DFT-r2SCAN run on Sc6As5Te (C2/m, monoclinic) finished: net magnetization = 0.0 μB per atom